Computed values

Q: What does PBEsol + dilute-defect thermodynamics with r²SCAN vibrations give for a Pt-on-Al antisite in cubic AlPt (space group P2₁3) (remark: not checked against measurements)?
A: The log10 of the equilibrium concentration per lattice site at 400 °C (stoichiometric crystal) is -11.3, the log10 of the equilibrium concentration per lattice site at 400 °C (0.2 at.% excess Al) is -23.7 and the log10 of the equilibrium concentration per lattice site at 400 °C (0.2 at.% excess Pt) is -2.7.

Task: estimate the PBEsol + dilute-defect thermodynamics with r²SCAN vibrations result for interstitial Al in ZrAl (space group Cmcm) (in an open site, not as a dumbbell, lowest such form found) (remark: not checked against measurements).
Answer: log10 of the equilibrium concentration per lattice site at 400 °C (stoichiometric crystal) -18.2, log10 of the equilibrium concentration per lattice site at 400 °C (0.2 at.% excess Al) -15.4 and log10 of the equilibrium concentration per lattice site at 400 °C (0.2 at.% excess Zr) -21.1

Q: What does RPBE + dilute-defect thermodynamics with r²SCAN vibrations give for an Al-on-Ca antisite in cubic CaAl₂ (space group Fd3̄m) (remark: not checked against measurements)?
A: The log10 of the equilibrium concentration per lattice site at 400 °C (stoichiometric crystal) is -8.3, the log10 of the equilibrium concentration per lattice site at 400 °C (0.2 at.% excess Al) is -2.7 and the log10 of the equilibrium concentration per lattice site at 400 °C (0.2 at.% excess Ca) is -15.6.

Task: estimate the RPBE + dilute-defect thermodynamics with r²SCAN vibrations result for a Ca vacancy defect in rhombohedral calcium disilicide (space group R3̄m) (remark: the same calculation in r2SCAN missed its lab check on diffusion in compounds).
Answer: log10 of the equilibrium concentration per lattice site at 400 °C (stoichiometric crystal) -5.6, log10 of the equilibrium concentration per lattice site at 400 °C (0.2 at.% excess Ca) -11.9 and log10 of the equilibrium concentration per lattice site at 400 °C (0.2 at.% excess Si) -2.5

Task: estimate the r²SCAN + dilute-defect thermodynamics with r²SCAN vibrations result for a Si vacancy defect in hexagonal vanadium disilicide (space group P6₂22) (remark: this method missed its lab check on diffusion in compounds).
Answer: log10 of the equilibrium concentration per lattice site at 400 °C (stoichiometric crystal) -15.2, log10 of the equilibrium concentration per lattice site at 400 °C (0.2 at.% excess Si) -21.3 and log10 of the equilibrium concentration per lattice site at 400 °C (0.2 at.% excess V) -11.2

Q: What does RPBE + dilute-defect thermodynamics with r²SCAN vibrations give for interstitial Al in AuAl (space group P21/m) (in an open site, not as a dumbbell, lowest such form found, cell with β = 92°) (remark: not checked against measurements)?
A: The log10 of the equilibrium concentration per lattice site at 400 °C (stoichiometric crystal) is -11.4, the log10 of the equilibrium concentration per lattice site at 400 °C (0.2 at.% excess Al) is -10.1 and the log10 of the equilibrium concentration per lattice site at 400 °C (0.2 at.% excess Au) is -13.4.

Q: What does PBEsol + dilute-defect thermodynamics with r²SCAN vibrations give for a Nb self-interstitial in tetragonal niobium trialuminide (space group I4/mmm) (D0_22 phase, most stable open-site configuration found, dumbbells excluded) (remark: not checked against measurements)?
A: The log10 of the equilibrium concentration per lattice site at 400 °C (stoichiometric crystal) is -48.9, the log10 of the equilibrium concentration per lattice site at 400 °C (0.2 at.% excess Al) is -58.7 and the log10 of the equilibrium concentration per lattice site at 400 °C (0.2 at.% excess Nb) is -41.5.

Task: estimate the PBEsol + dilute-defect thermodynamics with r²SCAN vibrations result for an Al vacancy defect in tetragonal AlRe₂ (space group I4/mmm) (remark: the same calculation in r2SCAN missed its lab check on diffusion in compounds).
Answer: log10 of the equilibrium concentration per lattice site at 400 °C (stoichiometric crystal) -21.8, log10 of the equilibrium concentration per lattice site at 400 °C (0.2 at.% excess Al) -26.8 and log10 of the equilibrium concentration per lattice site at 400 °C (0.2 at.% excess Re) -16.9

Q: What does RPBE + dilute-defect thermodynamics with r²SCAN vibrations give for a Si self-interstitial in orthorhombic dinickel silicide (space group Pnma) ((Si-Si)_Si dumbbell interstitial, ~⟨201⟩ orientation) (remark: not checked against measurements)?
A: The log10 of the equilibrium concentration per lattice site at 400 °C (stoichiometric crystal) is -28.8, the log10 of the equilibrium concentration per lattice site at 400 °C (0.2 at.% excess Ni) is -31.4 and the log10 of the equilibrium concentration per lattice site at 400 °C (0.2 at.% excess Si) is -21.1.

Q: What does RPBE + dilute-defect thermodynamics with r²SCAN vibrations give for a Ni self-interstitial in orthorhombic nickel monosilicide (space group Pnma) (most stable open-site configuration found, dumbbells excluded) (remark: not checked against measurements)?
A: The log10 of the equilibrium concentration per lattice site at 400 °C (stoichiometric crystal) is -8.3, the log10 of the equilibrium concentration per lattice site at 400 °C (0.2 at.% excess Ni) is -3.6 and the log10 of the equilibrium concentration per lattice site at 400 °C (0.2 at.% excess Si) is -13.5.

Q: What does PBEsol + dilute-defect thermodynamics with r²SCAN vibrations give for a Pd-on-Si antisite in hexagonal palladium silicide (space group P6̄2m) (Wyckoff multiplicity 1, site symmetry -62m) (remark: not checked against measurements; the vibrations may not be converged with the k-points; the crystal distorts easily, so it may depend on the cell; may be far off, as the crystal is nearly unstable)?
A: The log10 of the equilibrium concentration per lattice site at 400 °C (stoichiometric crystal) is -27.7, the log10 of the equilibrium concentration per lattice site at 400 °C (0.2 at.% excess Pd) is -16.7 and the log10 of the equilibrium concentration per lattice site at 400 °C (0.2 at.% excess Si) is -38.9.

Q: What does r²SCAN + dilute-defect thermodynamics with r²SCAN vibrations give for an Al vacancy defect in orthorhombic NiAl₃ (space group Pnma) (.m. site of multiplicity 4) (remark: this method missed its lab check on diffusion in compounds)?
A: The log10 of the equilibrium concentration per lattice site at 400 °C (stoichiometric crystal) is -10.7, the log10 of the equilibrium concentration per lattice site at 400 °C (0.2 at.% excess Al) is -12.4 and the log10 of the equilibrium concentration per lattice site at 400 °C (0.2 at.% excess Ni) is -9.4.

Task: estimate the PBEsol + dilute-defect thermodynamics with r²SCAN vibrations result for a Ca self-interstitial in orthorhombic calcium monosilicide (space group Cmcm) (most stable open-site configuration found, dumbbells excluded) (remark: not checked against measurements).
Answer: log10 of the equilibrium concentration per lattice site at 400 °C (stoichiometric crystal) -25.3, log10 of the equilibrium concentration per lattice site at 400 °C (0.2 at.% excess Ca) -16.4 and log10 of the equilibrium concentration per lattice site at 400 °C (0.2 at.% excess Si) -30.4

Task: estimate the RPBE + dilute-defect thermodynamics with r²SCAN vibrations result for Lu_Si antisite paired with an Si interstitial in orthorhombic lutetium monosilicide (space group Cmcm) (minimum-energy arrangement from the configurations searched) (remark: not checked against measurements).
Answer: log10 of the equilibrium concentration per lattice site at 400 °C (stoichiometric crystal) -43.8, log10 of the equilibrium concentration per lattice site at 400 °C (0.2 at.% excess Lu) -33.0 and log10 of the equilibrium concentration per lattice site at 400 °C (0.2 at.% excess Si) -50.7

Task: estimate the PBEsol + dilute-defect thermodynamics with r²SCAN vibrations result for an Y-on-Si antisite in orthorhombic yttrium monosilicide (space group Cmcm) (remark: not checked against measurements).
Answer: log10 of the equilibrium concentration per lattice site at 400 °C (stoichiometric crystal) -33.0, log10 of the equilibrium concentration per lattice site at 400 °C (0.2 at.% excess Si) -47.5 and log10 of the equilibrium concentration per lattice site at 400 °C (0.2 at.% excess Y) -5.1

Q: What does r²SCAN + dilute-defect thermodynamics with r²SCAN vibrations give for Y on Al's site in Al3Y (space group P63/mmc) (remark: not checked against measurements)?
A: The log10 of the equilibrium concentration per lattice site at 400 °C (stoichiometric crystal) is -19.7, the log10 of the equilibrium concentration per lattice site at 400 °C (0.2 at.% excess Al) is -28.7 and the log10 of the equilibrium concentration per lattice site at 400 °C (0.2 at.% excess Y) is -2.7.

Q: What does RPBE + dilute-defect thermodynamics with r²SCAN vibrations give for Si_Mo antisite paired with an Mo interstitial in cubic trimolybdenum silicide (space group Pm3̄n) (minimum-energy arrangement from the configurations searched) (remark: not checked against measurements)?
A: The log10 of the equilibrium concentration per lattice site at 400 °C (stoichiometric crystal) is -39.6, the log10 of the equilibrium concentration per lattice site at 400 °C (0.2 at.% excess Mo) is -45.8 and the log10 of the equilibrium concentration per lattice site at 400 °C (0.2 at.% excess Si) is -33.3.

Q: What does RPBE + dilute-defect thermodynamics with r²SCAN vibrations give for a Rh vacancy defect in orthorhombic Rh₂Si (space group Pnma) (Wyckoff site of multiplicity 4 (.m.), energetically most favorable such form identified) (remark: the same calculation in r2SCAN missed its lab check on diffusion in compounds)?
A: The log10 of the equilibrium concentration per lattice site at 400 °C (stoichiometric crystal) is -9.7, the log10 of the equilibrium concentration per lattice site at 400 °C (0.2 at.% excess Rh) is -12.2 and the log10 of the equilibrium concentration per lattice site at 400 °C (0.2 at.% excess Si) is -5.1.

Q: What does RPBE + dilute-defect thermodynamics with r²SCAN vibrations give for a Si self-interstitial in cubic nickel disilicide (space group Fm3̄m) (most stable open-site configuration found, dumbbells excluded) (remark: not checked against measurements; which defect holds an off-stoichiometry is unsure)?
A: The log10 of the equilibrium concentration per lattice site at 400 °C (stoichiometric crystal) is -19.4, the log10 of the equilibrium concentration per lattice site at 400 °C (0.2 at.% excess Ni) is -20.4 and the log10 of the equilibrium concentration per lattice site at 400 °C (0.2 at.% excess Si) is -18.1.

Task: estimate the PBEsol + dilute-defect thermodynamics with r²SCAN vibrations result for an Al-on-Ti antisite in tetragonal titanium trialuminide (space group I4/mmm) (D0₂₂ phase) (remark: not checked against measurements).
Answer: log10 of the equilibrium concentration per lattice site at 400 °C (stoichiometric crystal) -9.3, log10 of the equilibrium concentration per lattice site at 400 °C (0.2 at.% excess Al) -2.7 and log10 of the equilibrium concentration per lattice site at 400 °C (0.2 at.% excess Ti) -15.9

Q: What does RPBE + dilute-defect thermodynamics with r²SCAN vibrations give for a Cu self-interstitial in tetragonal copper dialuminide (space group I4/mcm) (most stable open-site configuration found, dumbbells excluded) (remark: not checked against measurements)?
A: The log10 of the equilibrium concentration per lattice site at 400 °C (stoichiometric crystal) is -6.4, the log10 of the equilibrium concentration per lattice site at 400 °C (0.2 at.% excess Al) is -7.2 and the log10 of the equilibrium concentration per lattice site at 400 °C (0.2 at.% excess Cu) is -5.6.

Q: What does PBEsol + dilute-defect thermodynamics with r²SCAN vibrations give for a single vacancy in cubic tungsten (space group Im3̄m) (remark: the same calculation in r2SCAN missed its lab check on diffusion in compounds, but not in pure metals)?
A: The log10 of the equilibrium concentration per lattice site at 400 °C is -25.3.

Task: estimate the RPBE + dilute-defect thermodynamics with r²SCAN vibrations result for a Pt self-interstitial in cubic platinum dialuminide (space group Fm3̄m) (most stable open-site configuration found, dumbbells excluded) (remark: not checked against measurements).
Answer: log10 of the equilibrium concentration per lattice site at 400 °C (stoichiometric crystal) -5.2, log10 of the equilibrium concentration per lattice site at 400 °C (0.2 at.% excess Al) -9.7 and log10 of the equilibrium concentration per lattice site at 400 °C (0.2 at.% excess Pt) -2.5

Q: What does r²SCAN + dilute-defect thermodynamics with r²SCAN vibrations give for Hf on Si's site in Hf2Si (space group I4/mcm) (remark: not checked against measurements)?
A: The log10 of the equilibrium concentration per lattice site at 400 °C (stoichiometric crystal) is -26.9, the log10 of the equilibrium concentration per lattice site at 400 °C (0.2 at.% excess Hf) is -2.8 and the log10 of the equilibrium concentration per lattice site at 400 °C (0.2 at.% excess Si) is -43.6.

Task: estimate the PBEsol + dilute-defect thermodynamics with r²SCAN vibrations result for an Al-on-Sc antisite in cubic ScAl₂ (space group Fd3̄m) (remark: not checked against measurements).
Answer: log10 of the equilibrium concentration per lattice site at 400 °C (stoichiometric crystal) -9.6, log10 of the equilibrium concentration per lattice site at 400 °C (0.2 at.% excess Al) -2.7 and log10 of the equilibrium concentration per lattice site at 400 °C (0.2 at.% excess Sc) -16.5

Task: estimate the r²SCAN + dilute-defect thermodynamics with r²SCAN vibrations result for a Nb vacancy defect in hexagonal niobium disilicide (space group P6₂22) (remark: this method missed its lab check on diffusion in compounds).
Answer: log10 of the equilibrium concentration per lattice site at 400 °C (stoichiometric crystal) -17.5, log10 of the equilibrium concentration per lattice site at 400 °C (0.2 at.% excess Nb) -32.2 and log10 of the equilibrium concentration per lattice site at 400 °C (0.2 at.% excess Si) -3.8

Q: What does r²SCAN + dilute-defect thermodynamics with r²SCAN vibrations give for a Zr vacancy defect in cubic zirconium trialuminide (space group Pm3̄m) (remark: this method missed its lab check on diffusion in compounds)?
A: The log10 of the equilibrium concentration per lattice site at 400 °C (stoichiometric crystal) is -5.7, the log10 of the equilibrium concentration per lattice site at 400 °C (0.2 at.% excess Al) is -2.6 and the log10 of the equilibrium concentration per lattice site at 400 °C (0.2 at.% excess Zr) is -8.9.

Task: estimate the RPBE + dilute-defect thermodynamics with r²SCAN vibrations result for a Si-on-W antisite in tetragonal pentatungsten trisilicide (space group I4/mcm) (Wyckoff multiplicity 4, site symmetry -42m) (remark: not checked against measurements).
Answer: log10 of the equilibrium concentration per lattice site at 400 °C (stoichiometric crystal) -9.1, log10 of the equilibrium concentration per lattice site at 400 °C (0.2 at.% excess Si) -5.7 and log10 of the equilibrium concentration per lattice site at 400 °C (0.2 at.% excess W) -10.4

Q: What does PBEsol + dilute-defect thermodynamics with r²SCAN vibrations give for an Al vacancy defect in orthorhombic Al₃Ni₅ (space group Cmmm) (2-fold Wyckoff position with mmm symmetry, in the setting with a < b) (remark: the same calculation in r2SCAN missed its lab check on diffusion in compounds)?
A: The log10 of the equilibrium concentration per lattice site at 400 °C (stoichiometric crystal) is -12.2, the log10 of the equilibrium concentration per lattice site at 400 °C (0.2 at.% excess Al) is -13.0 and the log10 of the equilibrium concentration per lattice site at 400 °C (0.2 at.% excess Ni) is -11.4.

Q: What does RPBE + dilute-defect thermodynamics with r²SCAN vibrations give for an Al-on-Hf antisite in orthorhombic AlHf (space group Cmcm) (remark: not checked against measurements)?
A: The log10 of the equilibrium concentration per lattice site at 400 °C (stoichiometric crystal) is -8.5, the log10 of the equilibrium concentration per lattice site at 400 °C (0.2 at.% excess Al) is -2.7 and the log10 of the equilibrium concentration per lattice site at 400 °C (0.2 at.% excess Hf) is -14.2.

Task: estimate the RPBE + dilute-defect thermodynamics with r²SCAN vibrations result for a Si vacancy defect in cubic ruthenium monosilicide (space group Pm3̄m) (remark: the same calculation in r2SCAN missed its lab check on diffusion in compounds).
Answer: log10 of the equilibrium concentration per lattice site at 400 °C (stoichiometric crystal) -4.3, log10 of the equilibrium concentration per lattice site at 400 °C (0.2 at.% excess Ru) -2.4 and log10 of the equilibrium concentration per lattice site at 400 °C (0.2 at.% excess Si) -6.2

Task: estimate the RPBE + dilute-defect thermodynamics with r²SCAN vibrations result for a Rh vacancy defect in cubic rhodium aluminide (space group Pm3̄m) (remark: the same calculation in r2SCAN missed its lab check on diffusion in compounds).
Answer: log10 of the equilibrium concentration per lattice site at 400 °C (stoichiometric crystal) -7.1, log10 of the equilibrium concentration per lattice site at 400 °C (0.2 at.% excess Al) -2.4 and log10 of the equilibrium concentration per lattice site at 400 °C (0.2 at.% excess Rh) -11.8